Relaxed structures from a DFT study of a Ge vacancy near the interface of pseudomorphic Si on Si0.75Ge0.25(001)

They can include metastable forms and reference structures, such as a clean host or a free molecule. Learned potentials proposed many of the starting structures, and made any amorphous part.

A periodic cell (Ge29Si210), relaxed in r2SCAN:
239
Lattice="12.287 0 0 0 12.287 0 0 0 32.6992" pbc="T T T"
Si 7.997 0.609 0.697
Si 11.679 1.873 0.71
Si 3.076 3.072 0.729
Si 6.75 4.334 0.7
Ge 10.448 5.531 0.728
Si 1.854 6.754 0.725
Si 5.528 8.006 0.716
Ge 9.214 9.224 0.722
Ge 0.643 10.411 0.706
Si 4.317 11.68 0.727
Ge 0.021 0.026 2.103
Si 3.702 1.234 2.089
Ge 7.387 2.472 2.085
Si 11.082 3.673 2.114
Si 2.443 4.91 2.079
Si 6.173 6.175 2.061
Si 9.848 7.384 2.126
Si 1.25 8.567 2.122
Si 4.913 9.837 2.095
Si 8.561 11.084 2.091
Si 7.992 6.783 3.441
Si 1.891 0.623 3.475
Si 5.532 1.823 3.46
Si 9.256 3.064 3.475
Si 0.62 4.322 3.468
Ge 4.306 5.569 3.453
Si 11.692 7.976 3.481
Si 3.081 9.232 3.473
Si 6.745 10.457 3.462
Ge 10.405 11.674 3.505
Si 6.161 0.013 4.832
Ge 8.618 4.93 4.845
Si 7.373 8.607 4.794
Si 11.07 9.797 4.841
Si 2.502 11.085 4.828
Si 9.818 1.262 4.887
Ge 1.234 2.465 4.874
Ge 4.931 3.67 4.871
Si 0.011 6.144 4.855
Si 3.671 7.414 4.857
Si 7.971 0.659 6.215
Si 10.479 5.523 6.242
Si 1.853 6.759 6.208
Ge 5.558 7.997 6.232
Ge 9.213 9.159 6.225
Ge 0.627 10.474 6.209
Si 4.324 11.735 6.193
Si 11.644 1.854 6.261
Si 3.082 3.083 6.276
Si 6.782 4.301 6.255
Si 0.006 0.041 7.623
Si 3.731 1.244 7.607
Si 7.384 2.473 7.612
Si 11.048 3.694 7.624
Si 2.461 4.932 7.594
Si 6.147 6.115 7.616
Si 9.798 7.29 7.637
Si 1.231 8.591 7.556
Ge 4.974 9.937 7.637
Ge 8.629 11.098 7.611
Si 1.878 0.64 8.934
Si 0.62 4.315 8.949
Si 5.559 1.89 8.989
Si 9.208 3.062 9
Si 4.304 5.513 8.956
Si 7.957 6.665 9.015
Ge 11.671 7.989 8.962
Ge 3.048 9.254 8.962
Si 10.482 11.695 9.007
Si 6.823 10.55 9.069
Si 1.292 2.483 10.269
Si 0.011 6.127 10.331
Ge 7.393 8.598 10.343
Si 2.443 11.115 10.328
Si 9.846 1.237 10.364
Si 4.91 3.7 10.355
Si 8.486 4.796 10.441
Ge 3.685 7.351 10.35
Si 11.081 9.858 10.358
Ge 6.31 0.185 10.518
Ge 11.764 1.815 11.645
Si 3.059 3.095 11.673
Ge 10.4 5.537 11.675
Si 1.815 6.739 11.718
Si 5.54 7.961 11.719
Si 9.247 9.259 11.713
Si 0.647 10.448 11.698
Ge 4.307 11.736 11.711
Si 6.634 4.152 11.893
Si 8.206 0.894 12.037
Si 1.257 8.606 13.041
Si 3.675 1.304 13.076
Ge 11.047 3.645 13.072
Si 2.448 4.911 13.057
Si 6.11 6.119 13.073
Si 9.785 7.4 13.057
Ge 4.939 9.822 13.098
Si 8.662 11.1 13.083
Si 0.042 12.252 13.073
Si 9.054 2.795 14.105
Si 5.578 2.037 14.241
Si 1.868 0.592 14.421
Si 0.635 4.275 14.42
Si 4.265 5.555 14.437
Si 7.963 6.732 14.405
Ge 11.669 7.997 14.406
Si 3.057 9.203 14.448
Si 6.819 10.483 14.434
Si 10.508 11.616 14.441
Si 8.538 4.749 15.59
Si 6.174 0.121 15.657
Ge 9.822 1.207 15.747
Ge 1.241 2.435 15.804
Si 4.906 3.706 15.756
Ge 0.005 6.1 15.806
Si 3.673 7.379 15.801
Si 7.385 8.598 15.772
Si 11.082 9.823 15.825
Si 2.474 11.058 15.782
Si 7.954 0.609 17.125
Si 6.761 4.289 17.089
Si 10.361 5.424 17.053
Si 5.538 7.996 17.125
Si 9.217 9.198 17.138
Si 4.339 11.723 17.069
Si 11.659 1.842 17.165
Si 3.105 3.077 17.155
Si 1.864 6.758 17.179
Si 0.637 10.447 17.155
Si 9.809 7.31 18.438
Si 3.707 1.228 18.485
Si 7.368 2.459 18.476
Si 11.037 3.677 18.495
Si 2.472 4.91 18.509
Si 6.159 6.137 18.462
Si 1.238 8.603 18.508
Si 4.935 9.863 18.452
Si 8.586 11.05 18.479
Si 12.283 12.282 18.499
Si 1.851 0.617 19.837
Si 5.54 1.843 19.848
Si 9.203 3.061 19.849
Si 0.609 4.299 19.839
Si 4.324 5.526 19.841
Si 7.986 6.746 19.835
Si 11.657 7.954 19.812
Si 3.093 9.235 19.83
Si 6.758 10.442 19.844
Si 10.431 11.665 19.837
Si 9.826 1.22 21.201
Si 1.23 2.457 21.193
Si 4.925 3.685 21.203
Si 8.6 4.909 21.2
Si 0.003 6.14 21.195
Si 3.707 7.381 21.184
Si 7.374 8.594 21.192
Si 11.045 9.807 21.175
Si 2.464 11.062 21.195
Si 6.15 12.286 21.201
Si 11.674 1.838 22.549
Si 3.074 3.075 22.549
Si 1.854 6.764 22.537
Si 0.609 10.433 22.532
Si 7.989 0.608 22.561
Si 6.763 4.298 22.561
Si 10.447 5.525 22.551
Si 5.538 7.985 22.555
Si 9.214 9.209 22.551
Si 4.304 11.676 22.554
Si 3.688 1.232 23.907
Si 7.378 2.454 23.914
Si 11.063 3.683 23.907
Si 2.463 4.921 23.902
Si 6.149 6.143 23.913
Si 9.834 7.368 23.908
Si 1.233 8.601 23.9
Si 4.921 9.831 23.907
Si 8.605 11.052 23.912
Si 0 12.279 23.899
Si 1.843 0.613 25.258
Si 5.532 1.843 25.265
Si 9.222 3.069 25.267
Si 0.62 4.305 25.26
Si 4.304 5.53 25.263
Si 7.993 6.756 25.268
Si 11.678 7.986 25.261
Si 3.075 9.218 25.259
Si 6.761 10.442 25.267
Si 10.449 11.671 25.265
Si 6.147 0 26.622
Si 9.837 1.229 26.625
Si 1.234 2.46 26.616
Si 4.919 3.687 26.619
Si 8.605 4.912 26.624
Si 0.004 6.145 26.621
Si 3.689 7.375 26.616
Si 7.38 8.6 26.622
Si 11.066 9.83 26.621
Si 2.463 11.062 26.617
Si 7.989 0.616 27.977
Si 11.681 1.849 27.979
Si 3.077 3.074 27.975
Si 6.76 4.299 27.979
Si 10.448 5.528 27.978
Si 1.849 6.762 27.975
Si 5.534 7.985 27.971
Si 9.222 9.219 27.978
Si 0.623 10.448 27.975
Si 4.303 11.676 27.978
Si 0.014 0.006 29.332
Si 3.692 1.235 29.337
Si 7.374 2.457 29.337
Si 11.066 3.69 29.342
Si 2.464 4.92 29.331
Si 6.141 6.143 29.331
Si 9.832 7.372 29.33
Si 1.239 8.607 29.332
Si 4.923 9.828 29.326
Si 8.608 11.064 29.335
Si 1.853 0.621 30.697
Si 5.531 1.848 30.701
Si 9.217 3.072 30.692
Si 0.628 4.307 30.694
Si 4.301 5.535 30.697
Si 7.983 6.762 30.682
Si 11.679 7.986 30.678
Si 3.088 9.214 30.689
Si 6.76 10.449 30.686
Si 10.457 11.684 30.685
Si 8.583 4.917 32.034
Si 0.028 6.159 32.043
Si 7.35 8.599 32.035
Si 11.065 9.83 32.017
Si 2.503 11.067 32.037
Si 6.15 0.001 32.052
Si 9.842 1.233 32.055
Si 1.24 2.466 32.057
Si 4.91 3.693 32.06
Si 3.69 7.377 32.062

A periodic cell (Ge29Si210), relaxed in r2SCAN:
239
Lattice="12.287 0 0 0 12.287 0 0 0 32.6992" pbc="T T T"
Si 7.991 0.605 0.699
Si 11.672 1.874 0.71
Si 3.066 3.064 0.722
Si 6.744 4.328 0.701
Ge 10.441 5.528 0.728
Si 1.846 6.75 0.722
Si 5.522 8 0.716
Ge 9.208 9.221 0.726
Ge 0.635 10.407 0.704
Si 4.309 11.674 0.724
Ge 0.012 0.025 2.099
Si 3.693 1.229 2.085
Ge 7.382 2.467 2.088
Si 11.076 3.674 2.119
Si 2.431 4.9 2.07
Si 6.165 6.168 2.061
Si 9.844 7.38 2.13
Si 1.242 8.562 2.118
Si 4.904 9.831 2.092
Si 8.554 11.081 2.096
Ge 4.291 5.553 3.44
Si 7.986 6.775 3.441
Si 1.882 0.621 3.469
Si 5.522 1.817 3.458
Si 9.252 3.059 3.48
Si 0.614 4.327 3.472
Si 11.689 7.973 3.487
Si 3.071 9.224 3.469
Si 6.734 10.45 3.461
Ge 10.403 11.672 3.507
Si 6.146 0.007 4.831
Ge 8.616 4.925 4.85
Si 3.652 7.392 4.84
Si 7.361 8.599 4.789
Si 11.07 9.797 4.843
Si 2.492 11.082 4.82
Si 9.814 1.256 4.894
Ge 1.225 2.463 4.867
Ge 4.919 3.663 4.867
Si 0.016 6.149 4.872
Si 7.96 0.65 6.212
Si 10.481 5.517 6.247
Si 1.858 6.767 6.238
Ge 5.532 7.962 6.203
Ge 9.206 9.159 6.211
Ge 0.632 10.471 6.216
Si 4.305 11.731 6.189
Si 11.647 1.846 6.266
Si 3.066 3.083 6.272
Si 6.771 4.293 6.25
Si 0.012 0.034 7.633
Si 3.701 1.246 7.604
Si 7.367 2.463 7.603
Si 11.061 3.686 7.628
Si 2.464 4.926 7.611
Si 6.138 6.105 7.61
Si 9.799 7.3 7.619
Si 1.247 8.614 7.595
Ge 4.933 9.889 7.585
Ge 8.609 11.085 7.605
Si 1.869 0.651 8.977
Si 5.531 1.876 8.968
Si 9.203 3.054 8.976
Si 0.628 4.309 8.977
Si 4.31 5.498 8.976
Si 7.962 6.67 8.986
Ge 11.665 7.996 8.957
Ge 3.063 9.298 9.029
Si 6.764 10.461 8.992
Si 10.475 11.686 8.992
Si 9.829 1.225 10.329
Si 1.277 2.482 10.333
Si 0.006 6.139 10.326
Ge 7.386 8.577 10.334
Ge 6.176 0.042 10.375
Si 4.909 3.676 10.374
Si 8.521 4.822 10.385
Ge 3.693 7.354 10.364
Si 11.081 9.859 10.356
Si 2.468 11.187 10.435
Ge 11.703 1.817 11.68
Si 3.069 3.115 11.749
Ge 10.402 5.542 11.676
Si 1.795 6.778 11.71
Si 5.55 7.953 11.74
Si 9.254 9.22 11.702
Si 0.634 10.471 11.716
Si 8.046 0.613 11.757
Si 6.705 4.163 11.836
Ge 4.325 11.884 11.907
Si 2.415 4.965 13.049
Si 1.249 8.629 13.05
Ge 11.041 3.677 13.094
Si 6.126 6.097 13.093
Si 9.788 7.388 13.064
Ge 4.949 9.836 13.118
Si 8.659 11.035 13.06
Si 0.04 12.276 13.089
Si 7.315 2.262 13.264
Si 3.773 1.561 13.398
Si 1.866 0.637 14.449
Si 0.627 4.297 14.435
Si 4.251 5.517 14.418
Si 7.97 6.745 14.428
Ge 11.661 8.019 14.415
Si 10.481 11.667 14.43
Si 9.169 3.054 14.457
Si 3.059 9.205 14.453
Si 6.843 10.455 14.452
Si 4.742 3.475 15.504
Si 6.266 0.141 15.581
Ge 9.842 1.22 15.827
Ge 1.183 2.447 15.844
Si 8.554 4.893 15.783
Ge 12.277 6.124 15.822
Si 3.673 7.361 15.794
Si 7.396 8.589 15.793
Si 11.067 9.862 15.817
Si 2.481 11.075 15.781
Si 6.635 4.166 16.965
Si 4.385 11.765 17.002
Si 7.957 0.589 17.143
Si 3.083 3.077 17.134
Si 5.531 7.983 17.119
Si 0.637 10.463 17.15
Si 11.65 1.841 17.233
Si 10.386 5.498 17.166
Si 1.86 6.765 17.179
Si 9.227 9.205 17.152
Si 6.101 6.062 18.397
Si 4.942 9.881 18.419
Si 3.706 1.226 18.461
Si 7.339 2.449 18.455
Si 11.028 3.689 18.539
Si 2.462 4.912 18.503
Si 9.822 7.357 18.504
Si 1.233 8.616 18.504
Si 8.595 11.04 18.498
Si 0.009 12.277 18.531
Si 1.868 0.612 19.843
Si 5.525 1.838 19.84
Si 9.171 3.066 19.847
Si 4.305 5.521 19.839
Si 7.947 6.71 19.796
Si 3.097 9.252 19.811
Si 6.749 10.438 19.838
Si 0.612 4.298 19.854
Si 11.672 7.981 19.851
Si 10.436 11.664 19.856
Si 9.811 1.224 21.198
Si 1.234 2.453 21.198
Si 4.913 3.68 21.2
Si 8.58 4.909 21.198
Si 0.005 6.143 21.205
Si 3.7 7.389 21.171
Si 7.348 8.569 21.168
Si 11.049 9.819 21.205
Si 2.468 11.061 21.201
Si 6.141 12.283 21.198
Si 11.667 1.84 22.543
Si 10.436 5.524 22.546
Si 1.854 6.769 22.54
Si 9.196 9.192 22.537
Si 0.614 10.442 22.549
Si 7.978 0.604 22.559
Si 3.071 3.073 22.557
Si 6.749 4.295 22.562
Si 5.525 7.982 22.552
Si 4.303 11.673 22.56
Si 3.684 1.23 23.912
Si 7.369 2.45 23.913
Si 11.055 3.683 23.903
Si 2.46 4.923 23.903
Si 6.137 6.141 23.913
Si 9.823 7.364 23.905
Si 1.23 8.602 23.906
Si 4.915 9.827 23.91
Si 8.592 11.041 23.902
Si 12.282 12.285 23.903
Si 1.838 0.616 25.262
Si 5.526 1.84 25.269
Si 9.214 3.066 25.264
Si 0.613 4.306 25.256
Si 4.297 5.529 25.268
Si 7.984 6.752 25.266
Si 11.67 7.984 25.259
Si 3.071 9.216 25.264
Si 6.755 10.437 25.269
Si 10.439 11.664 25.257
Si 9.827 1.222 26.619
Si 1.227 2.462 26.617
Si 4.913 3.684 26.622
Si 8.597 4.907 26.622
Si 12.283 6.143 26.619
Si 3.683 7.373 26.62
Si 7.373 8.596 26.623
Si 11.058 9.827 26.618
Si 2.456 11.061 26.619
Si 6.14 12.283 26.623
Si 7.983 0.612 27.977
Si 11.672 1.845 27.975
Si 3.071 3.073 27.977
Si 6.754 4.296 27.98
Si 10.44 5.524 27.976
Si 1.841 6.759 27.975
Si 5.528 7.982 27.974
Si 9.216 9.215 27.978
Si 0.615 10.444 27.974
Si 4.296 11.673 27.979
Si 0.005 0.002 29.33
Si 3.685 1.232 29.337
Si 7.367 2.453 29.338
Si 11.057 3.685 29.339
Si 2.457 4.918 29.332
Si 6.135 6.14 29.333
Si 9.825 7.368 29.329
Si 1.231 8.604 29.332
Si 4.917 9.825 29.328
Si 8.602 11.06 29.336
Si 1.844 0.615 30.693
Si 5.525 1.844 30.701
Si 9.21 3.068 30.692
Si 0.619 4.303 30.691
Si 4.294 5.531 30.697
Si 7.977 6.759 30.683
Si 11.671 7.982 30.678
Si 3.081 9.21 30.688
Si 6.754 10.446 30.688
Si 10.449 11.682 30.686
Si 8.576 4.913 32.034
Si 0.019 6.154 32.041
Si 7.345 8.595 32.038
Si 11.057 9.827 32.017
Si 2.495 11.062 32.035
Si 9.835 1.232 32.057
Si 1.23 2.46 32.051
Si 4.903 3.689 32.059
Si 3.683 7.373 32.062
Si 6.144 12.284 32.054

A periodic cell (Ge29Si210, charge +1, net moment 1 μB), relaxed in r2SCAN:
239
Lattice="12.287 0 0 0 12.287 0 0 0 32.6992" pbc="T T T"
Si 7.997 0.615 0.689
Si 11.68 1.882 0.697
Si 3.076 3.076 0.718
Si 6.751 4.339 0.694
Ge 10.448 5.538 0.719
Si 1.854 6.759 0.714
Si 5.527 8.011 0.71
Ge 9.213 9.231 0.714
Ge 0.643 10.416 0.694
Si 4.317 11.684 0.717
Ge 0.023 0.037 2.084
Si 3.702 1.239 2.077
Ge 7.387 2.478 2.076
Si 11.081 3.68 2.101
Si 2.442 4.914 2.064
Si 6.172 6.181 2.053
Si 9.848 7.392 2.115
Si 1.249 8.573 2.107
Si 4.909 9.843 2.084
Si 8.56 11.092 2.08
Si 5.53 1.83 3.447
Ge 4.302 5.572 3.436
Si 7.994 6.79 3.429
Si 6.742 10.466 3.448
Si 1.89 0.629 3.458
Si 9.257 3.073 3.462
Si 0.619 4.33 3.45
Si 11.693 7.985 3.466
Si 3.074 9.239 3.459
Ge 10.41 11.69 3.482
Si 6.155 0.02 4.818
Ge 8.621 4.939 4.831
Si 0.011 6.152 4.836
Si 3.66 7.417 4.834
Si 7.372 8.618 4.775
Si 11.079 9.819 4.813
Si 2.494 11.094 4.814
Si 9.819 1.271 4.87
Ge 1.233 2.471 4.851
Ge 4.927 3.677 4.855
Si 7.97 0.668 6.194
Si 11.649 1.86 6.241
Si 6.78 4.312 6.232
Si 10.485 5.532 6.224
Si 1.846 6.767 6.194
Ge 5.548 7.997 6.197
Ge 9.224 9.186 6.183
Ge 0.623 10.485 6.202
Si 4.315 11.743 6.176
Si 3.074 3.093 6.256
Si 1.228 8.599 7.545
Si 12.283 0.055 7.619
Si 3.709 1.253 7.586
Si 7.382 2.484 7.584
Si 11.065 3.699 7.602
Si 2.457 4.94 7.576
Si 6.145 6.13 7.587
Si 9.818 7.332 7.585
Ge 4.953 9.927 7.598
Ge 8.626 11.109 7.588
Si 1.865 0.648 8.935
Si 5.548 1.894 8.946
Si 0.629 4.318 8.947
Si 4.305 5.52 8.93
Si 7.978 6.728 8.933
Ge 3.046 9.251 8.95
Si 9.215 3.076 8.958
Ge 11.67 8.002 8.952
Si 6.808 10.518 9.008
Si 10.463 11.709 9.003
Si 1.288 2.488 10.287
Si 4.92 3.704 10.318
Si 8.559 4.893 10.311
Si 0.027 6.141 10.321
Ge 3.694 7.351 10.34
Ge 7.391 8.607 10.325
Si 2.419 11.107 10.314
Ge 6.241 0.133 10.422
Si 9.81 1.264 10.36
Si 11.067 9.869 10.352
Ge 11.731 1.823 11.66
Si 3.087 3.1 11.681
Si 6.727 4.329 11.68
Ge 10.415 5.564 11.659
Si 1.828 6.743 11.712
Si 5.548 7.961 11.709
Si 9.235 9.262 11.704
Si 0.633 10.446 11.695
Ge 4.288 11.7 11.69
Si 8.075 0.789 11.915
Si 1.256 8.604 13.038
Si 3.701 1.277 13.055
Ge 10.997 3.663 13.071
Si 2.441 4.906 13.055
Si 6.137 6.127 13.064
Si 9.786 7.411 13.054
Ge 4.935 9.811 13.095
Si 8.636 11.101 13.084
Si 0.038 12.256 13.071
Si 9.035 2.922 14.262
Si 1.877 0.577 14.429
Si 0.616 4.275 14.419
Si 4.286 5.522 14.415
Si 7.975 6.741 14.415
Ge 11.668 8.004 14.409
Si 3.061 9.181 14.448
Si 6.816 10.437 14.446
Si 10.492 11.637 14.437
Si 5.478 1.812 14.489
Si 8.55 4.822 15.68
Ge 9.801 1.216 15.764
Ge 1.241 2.431 15.796
Si 4.946 3.701 15.775
Ge 0.007 6.106 15.809
Si 3.691 7.35 15.795
Si 7.389 8.581 15.793
Si 11.069 9.835 15.822
Si 2.473 11.033 15.788
Si 6.178 12.269 15.789
Si 6.771 4.291 17.141
Si 10.391 5.451 17.106
Si 5.54 7.976 17.14
Si 4.301 11.663 17.143
Si 7.973 0.587 17.185
Si 11.661 1.837 17.177
Si 3.108 3.056 17.162
Si 1.876 6.748 17.177
Si 9.223 9.195 17.153
Si 0.628 10.439 17.159
Si 3.707 1.216 18.508
Si 7.373 2.449 18.509
Si 11.046 3.672 18.512
Si 2.481 4.903 18.514
Si 6.154 6.135 18.498
Si 9.819 7.325 18.473
Si 1.241 8.593 18.51
Si 4.931 9.817 18.498
Si 8.601 11.029 18.518
Si 0 12.274 18.509
Si 11.671 7.954 19.834
Si 1.847 0.61 19.857
Si 5.54 1.834 19.871
Si 9.213 3.055 19.87
Si 0.62 4.288 19.851
Si 4.32 5.519 19.865
Si 7.992 6.743 19.857
Si 3.082 9.213 19.858
Si 6.761 10.427 19.869
Si 10.445 11.655 19.863
Si 9.833 1.213 21.218
Si 1.233 2.451 21.21
Si 4.924 3.677 21.221
Si 8.605 4.904 21.216
Si 0.01 6.133 21.207
Si 3.7 7.366 21.211
Si 7.378 8.584 21.216
Si 11.059 9.803 21.199
Si 2.466 11.053 21.211
Si 6.152 12.275 21.218
Si 7.993 0.603 22.573
Si 11.677 1.835 22.566
Si 3.075 3.068 22.567
Si 6.766 4.293 22.574
Si 10.453 5.52 22.563
Si 1.852 6.754 22.56
Si 5.537 7.978 22.57
Si 9.221 9.203 22.566
Si 0.616 10.43 22.555
Si 4.305 11.669 22.568
Si 3.69 1.226 23.92
Si 7.38 2.449 23.924
Si 11.066 3.68 23.92
Si 2.464 4.913 23.918
Si 6.151 6.137 23.925
Si 9.839 7.363 23.919
Si 1.236 8.596 23.916
Si 4.922 9.825 23.919
Si 8.61 11.048 23.923
Si 0.004 12.277 23.914
Si 1.846 0.611 25.27
Si 5.534 1.839 25.273
Si 9.223 3.067 25.275
Si 0.621 4.301 25.273
Si 4.306 5.526 25.273
Si 7.997 6.753 25.274
Si 11.68 7.984 25.273
Si 3.078 9.214 25.27
Si 6.764 10.439 25.274
Si 10.451 11.669 25.275
Si 9.838 1.228 26.631
Si 1.235 2.458 26.625
Si 4.921 3.684 26.626
Si 8.607 4.91 26.629
Si 0.007 6.143 26.629
Si 3.692 7.372 26.623
Si 7.382 8.598 26.626
Si 11.068 9.828 26.628
Si 2.465 11.059 26.624
Si 6.149 12.285 26.627
Si 7.99 0.616 27.98
Si 11.682 1.849 27.984
Si 3.079 3.074 27.979
Si 6.761 4.299 27.981
Si 10.449 5.528 27.981
Si 1.851 6.762 27.979
Si 5.537 7.985 27.974
Si 9.223 9.219 27.981
Si 0.624 10.448 27.979
Si 4.305 11.676 27.981
Si 0.014 0.006 29.333
Si 3.694 1.236 29.337
Si 7.375 2.458 29.337
Si 11.066 3.691 29.343
Si 2.467 4.921 29.332
Si 6.143 6.144 29.331
Si 9.832 7.372 29.331
Si 1.241 8.607 29.333
Si 4.925 9.829 29.326
Si 8.608 11.064 29.335
Si 1.854 0.623 30.692
Si 5.533 1.851 30.698
Si 9.217 3.075 30.69
Si 0.629 4.311 30.69
Si 4.303 5.537 30.695
Si 7.983 6.765 30.68
Si 11.679 7.989 30.675
Si 3.09 9.217 30.686
Si 6.761 10.452 30.684
Si 10.456 11.687 30.682
Si 6.151 0.005 32.047
Si 9.843 1.237 32.049
Si 1.242 2.47 32.047
Si 8.583 4.92 32.029
Si 0.028 6.163 32.037
Si 7.35 8.602 32.031
Si 11.064 9.834 32.01
Si 2.504 11.07 32.03
Si 4.911 3.697 32.054
Si 3.692 7.38 32.057

A periodic cell (Ge29Si210, charge +1, net moment 1 μB), relaxed in r2SCAN:
239
Lattice="12.287 0 0 0 12.287 0 0 0 32.6992" pbc="T T T"
Si 7.987 0.607 0.693
Si 11.669 1.876 0.7
Si 3.063 3.065 0.716
Si 6.74 4.33 0.695
Ge 10.438 5.531 0.72
Si 1.843 6.751 0.714
Si 5.517 8.002 0.712
Ge 9.204 9.223 0.718
Ge 0.631 10.408 0.695
Si 4.306 11.675 0.718
Ge 0.011 0.029 2.085
Si 3.691 1.231 2.077
Ge 7.378 2.47 2.079
Si 11.071 3.676 2.105
Si 2.427 4.902 2.059
Si 6.161 6.17 2.054
Si 9.839 7.383 2.118
Si 1.238 8.565 2.106
Si 4.898 9.834 2.085
Si 8.55 11.084 2.085
Si 5.518 1.822 3.448
Ge 4.285 5.557 3.428
Si 7.983 6.781 3.429
Si 6.73 10.457 3.449
Si 1.877 0.623 3.456
Si 9.248 3.066 3.465
Si 0.608 4.328 3.456
Si 11.685 7.978 3.469
Si 3.063 9.229 3.457
Ge 10.401 11.682 3.488
Si 6.142 0.012 4.818
Ge 1.221 2.467 4.85
Ge 8.613 4.931 4.835
Si 0.006 6.152 4.848
Si 3.642 7.398 4.824
Si 7.358 8.606 4.772
Si 11.071 9.809 4.817
Si 2.484 11.087 4.808
Si 9.811 1.264 4.875
Ge 4.913 3.669 4.854
Si 7.959 0.658 6.192
Si 11.643 1.853 6.247
Si 6.767 4.304 6.231
Si 10.477 5.526 6.23
Si 1.841 6.771 6.213
Ge 5.526 7.971 6.178
Ge 9.212 9.176 6.18
Ge 0.622 10.479 6.204
Si 4.298 11.736 6.173
Si 3.057 3.091 6.254
Si 12.284 0.045 7.62
Si 3.689 1.251 7.582
Si 7.365 2.473 7.579
Si 11.063 3.693 7.608
Si 2.449 4.936 7.586
Si 6.132 6.121 7.584
Si 9.808 7.325 7.587
Si 1.229 8.612 7.571
Ge 4.925 9.892 7.563
Ge 8.611 11.093 7.578
Si 5.525 1.887 8.934
Si 4.294 5.518 8.937
Si 7.965 6.721 8.934
Si 1.858 0.654 8.958
Si 9.201 3.067 8.952
Si 0.622 4.316 8.966
Ge 11.658 8.007 8.955
Ge 3.051 9.279 8.99
Si 6.769 10.464 8.955
Si 10.461 11.694 8.986
Ge 6.164 0.041 10.32
Si 9.817 1.246 10.322
Si 1.272 2.485 10.319
Si 4.891 3.697 10.315
Si 8.562 4.889 10.304
Si 0.016 6.147 10.322
Ge 7.382 8.599 10.32
Ge 3.688 7.357 10.35
Si 11.063 9.87 10.357
Si 2.432 11.153 10.377
Si 7.997 0.626 11.743
Ge 11.698 1.818 11.684
Si 3.087 3.104 11.728
Si 6.706 4.314 11.697
Ge 10.402 5.57 11.669
Si 1.808 6.763 11.714
Si 5.543 7.974 11.721
Si 9.23 9.254 11.709
Si 0.628 10.461 11.711
Ge 4.309 11.796 11.806
Si 7.42 2.511 13.014
Si 1.248 8.619 13.048
Ge 11.034 3.694 13.081
Si 2.431 4.939 13.053
Si 6.131 6.146 13.079
Si 9.783 7.414 13.064
Ge 4.933 9.826 13.111
Si 8.629 11.073 13.084
Si 0.049 12.272 13.088
Si 3.776 1.416 13.229
Si 1.905 0.61 14.445
Si 0.631 4.291 14.438
Si 4.28 5.508 14.415
Si 7.974 6.758 14.432
Ge 11.661 8.019 14.419
Si 10.48 11.669 14.432
Si 9.147 3.084 14.478
Si 3.055 9.188 14.458
Si 6.81 10.448 14.465
Si 4.878 3.582 15.63
Ge 9.808 1.214 15.818
Ge 1.214 2.433 15.826
Si 8.576 4.929 15.805
Ge 0.003 6.124 15.825
Si 3.685 7.35 15.802
Si 7.385 8.589 15.805
Si 11.051 9.857 15.823
Si 2.462 11.042 15.798
Si 6.159 12.248 15.807
Si 3.121 3.04 17.131
Si 6.708 4.218 17.063
Si 5.532 7.971 17.139
Si 4.304 11.659 17.138
Si 7.945 0.585 17.184
Si 11.652 1.834 17.213
Si 10.411 5.506 17.182
Si 1.874 6.749 17.185
Si 9.217 9.205 17.164
Si 0.618 10.447 17.16
Si 3.698 1.208 18.505
Si 7.352 2.445 18.501
Si 11.04 3.679 18.538
Si 2.483 4.891 18.502
Si 6.117 6.091 18.457
Si 9.824 7.36 18.517
Si 1.232 8.599 18.515
Si 4.918 9.812 18.503
Si 8.593 11.033 18.526
Si 12.285 12.272 18.532
Si 7.967 6.719 19.834
Si 1.849 0.605 19.865
Si 5.526 1.826 19.869
Si 9.194 3.056 19.87
Si 0.624 4.281 19.855
Si 4.308 5.507 19.862
Si 11.674 7.971 19.863
Si 3.074 9.207 19.864
Si 6.749 10.423 19.868
Si 10.439 11.653 19.875
Si 9.819 1.212 21.219
Si 1.229 2.445 21.218
Si 4.915 3.669 21.223
Si 8.59 4.901 21.216
Si 0.009 6.129 21.211
Si 3.688 7.358 21.211
Si 7.357 8.567 21.203
Si 11.055 9.81 21.221
Si 2.46 11.049 21.219
Si 6.141 12.27 21.221
Si 7.982 0.596 22.575
Si 11.667 1.832 22.566
Si 3.069 3.062 22.573
Si 6.754 4.286 22.576
Si 10.444 5.514 22.56
Si 1.845 6.747 22.568
Si 5.525 7.969 22.571
Si 9.206 9.188 22.56
Si 0.613 10.433 22.569
Si 4.299 11.662 22.574
Si 3.682 1.22 23.925
Si 7.37 2.442 23.926
Si 11.055 3.675 23.92
Si 2.456 4.906 23.925
Si 6.14 6.13 23.927
Si 9.829 7.355 23.919
Si 1.228 8.591 23.922
Si 4.913 9.817 23.922
Si 8.595 11.036 23.919
Si 12.282 12.277 23.921
Si 1.837 0.608 25.276
Si 5.526 1.833 25.278
Si 9.213 3.06 25.276
Si 0.61 4.294 25.275
Si 4.297 5.52 25.279
Si 7.987 6.745 25.276
Si 11.67 7.977 25.274
Si 3.07 9.207 25.275
Si 6.754 10.431 25.277
Si 10.439 11.659 25.273
Si 9.826 1.218 26.63
Si 1.225 2.453 26.63
Si 4.912 3.677 26.63
Si 8.597 4.902 26.631
Si 12.283 6.136 26.631
Si 3.683 7.366 26.628
Si 7.373 8.59 26.628
Si 11.057 9.821 26.629
Si 2.455 11.053 26.627
Si 6.139 12.277 26.629
Si 7.98 0.608 27.983
Si 11.67 1.839 27.984
Si 3.07 3.068 27.983
Si 6.752 4.292 27.985
Si 10.438 5.52 27.983
Si 1.841 6.755 27.981
Si 5.528 7.978 27.978
Si 9.213 9.211 27.983
Si 0.614 10.44 27.98
Si 4.295 11.668 27.984
Si 3.684 1.228 29.339
Si 7.364 2.45 29.34
Si 11.055 3.682 29.343
Si 2.457 4.914 29.334
Si 6.133 6.136 29.335
Si 9.822 7.365 29.332
Si 1.23 8.6 29.335
Si 4.916 9.822 29.329
Si 8.598 11.057 29.338
Si 0.003 12.284 29.334
Si 1.842 0.614 30.692
Si 5.522 1.843 30.701
Si 9.207 3.067 30.692
Si 0.618 4.302 30.69
Si 4.293 5.53 30.697
Si 7.973 6.758 30.683
Si 11.668 7.981 30.677
Si 3.079 9.209 30.687
Si 6.751 10.444 30.687
Si 10.445 11.68 30.685
Si 1.229 2.46 32.047
Si 8.573 4.912 32.031
Si 0.017 6.154 32.037
Si 7.341 8.595 32.034
Si 11.053 9.826 32.012
Si 2.493 11.062 32.031
Si 9.832 1.231 32.052
Si 4.9 3.688 32.056
Si 3.681 7.372 32.058
Si 6.141 12.284 32.05
